DFT results

Calculations on Hf₃Ge₂(110) on MgAs₄(101) with r²SCAN+rVV10 (remark: this method failed a lab check: work of separation) yield an interfacial work of separation of 2.28 J/m2.